Simulation summary

Nb1 O5 V1 (space group #31), (100) surface plane, thickness t = 9.3 Å by PET-MAD-S 1.6+D3(BJ) (machine-learned potential) → surface energy 0.81 J/m²
hcp Cu, (0001) surface plane, thickness t = 10.3 Å by PET-OMat-S (machine-learned potential) → surface energy 1.40 J/m²; vs observed: Cu (Fm-3m): mean surface energy 1.725 J/m²
PdAu (space group R-3m), (10-10) surface, 4.9 Å film by PET-OMAD-S (machine-learned potential) → surface energy 1.47 J/m²
Cu2 In1 O4 Sc1 (space group #164), (11-20) surface plane, thickness t = 8.1 Å by WC (remark: doubtful: it includes the strain energy of another functional's geometry) → surface energy 1.13 J/m²
Ti2 Zr1 (space group #191), (10-10) surface plane, thickness t = 16.1 Å by PBEsol → surface energy 2.22 J/m²
alpha-cristobalite SiO2, (100) surface plane, thickness t = 10.2 Å by PBE → surface energy 1.89 J/m²; vs observed: SiO2 (amorphous): mean surface energy 0.259 J/m² (296 K, surface in air, HF solution calorimetry)
As2 Ga3 P1 (space group #44), (010) surface plane, thickness t = 17.8 Å by LDA → surface energy 0.82 J/m²
Al1 Cu1 Ti2 (space group #47), (110) surface plane, thickness t = 6.9 Å by r2SCAN → surface energy 1.89 J/m²
Sn (space group Fm-3m), (111) surface, 8.2 Å film by CHGNet 0.3.0 (machine-learned potential) → surface energy 0.21 J/m²; vs observed: Sn (I41/amd): mean surface energy 0.68 J/m² (at the melting point)
In4GaAs4Sb (space group R3m), (11-20) surface, 8.6 Å film by PET-OMAD-S (machine-learned potential) → surface energy 0.52 J/m²
O5 Ta1 V1 (space group #11), (010) surface plane, thickness t = 9.3 Å by LDA (remark: doubtful: it includes the strain energy of another functional's geometry) → surface energy 0.90 J/m²
antiferrodistortive SrTiO3, (100) surface plane, thickness t = 5.5 Å by SevenNet-l3i5 (machine-learned potential) → surface energy 0.77 J/m²
Br1 Cl1 Ti1 (space group #129), (100) surface plane, thickness t = 4.6 Å by PET-OMat-S+D3(BJ) (machine-learned potential) → surface energy 0.31 J/m²
hexagonal Y2O2S, (11-20) surface plane, thickness t = 5.7 Å by PBE → surface energy 1.19 J/m²
wurtzite ZnSe, (11-20) surface plane, thickness t = 8.1 Å by r2SCAN → surface energy 0.37 J/m²; vs observed: ZnSe (F-43m): surface energy 0.6 J/m² ((110) face, fracture energy, fracture experiments)
NiCu2 (space group Fm-3m), (111) surface, 12.7 Å film by SevenNet-l3i5 (machine-learned potential) → surface energy 1.07 J/m²
Mo1 N1 Ta1 (space group #129), (100) surface plane, thickness t = 6.1 Å by PET-MAD-S 1.6 (machine-learned potential) → surface energy 3.34 J/m²
PtNi2Si6 (space group P-3m1), (11-20) surface, 3.9 Å film by SevenNet-l3i5 (machine-learned potential) → surface energy 1.16 J/m²
Al1 Mg1 (space group #166), (10-10) surface plane, thickness t = 7.0 Å by PBEsol → surface energy 0.83 J/m²
Al1 As1 In1 P1 (space group #156), (11-20) surface plane, thickness t = 8.2 Å by PBE+D3(BJ) (remark: doubtful: it includes the strain energy of another functional's geometry) → surface energy 0.78 J/m²
Ag2 In3 (space group #164), (10-10) surface plane, thickness t = 12.2 Å by PBEsol → surface energy 0.76 J/m²
TaCrC2 (space group P-6m2), (11-20) surface, 7.2 Å film by PW91 (remark: doubtful: it includes the strain energy of another functional's geometry) → surface energy 1.48 J/m²
Al2 Ti1 (space group #65), (010) surface plane, thickness t = 6.1 Å by EAM (force field) → surface energy 1.09 J/m²
Al1 O3 Sc1 (space group #12), (001) surface plane, thickness t = 12.8 Å by PBE → surface energy 0.91 J/m²